When the S-N pair (S_C–N_i) in 4H-SiC (polytype 4H, defect charge +1, C position with 4-fold Si coordination at 1.88-1.90 Å) is calculated with r2SCAN (remark: such values missed their lab check; the frozen core may make Si's shifts 10 to 20% too large), the initial-state ΔBE(Si 2p) vs. defect-free crystal (single atom at r = 1.6 Å from defect center) is 0.94 eV, the initial-state ΔBE(Si 2p) vs. defect-free crystal (single atom at r = 1.8 Å from defect center) is 0.70 eV, the initial-state ΔBE(Si 2p) vs. defect-free crystal (single atom at r = 2.7 Å from defect center) is -0.33 eV, the initial-state ΔBE(Si 2p) vs. defect-free crystal (single atom at r = 2.8 Å from defect center) is 0.10 eV, the initial-state ΔBE(Si 2p) vs. defect-free crystal (single atom at r = 2.9 Å from defect center) is 1.04 eV and the initial-state ΔBE(Si 2p) vs. defect-free crystal (single atom at r = 3.2 Å from defect center) is 0.94 eV.
When the reaction Mo((CH3)3CN)2(N(CH3)2)2* → Mo((CH3)3CN)(N(CH3)2)2* + (CH3)3CN* on Mo(321) precovered with 3.0 N(CH3)2 per nm² (surface cell area 1.67 nm²) is calculated with RPBE//rev-vdW-DF2 (remark: the saddle has no imaginary mode on a rigid slab; it binds differently on the clean surface; the clean surface's value is doubtful), the ΔΔE_TS (covered − clean, each vs. gas phase) is 7.93 eV.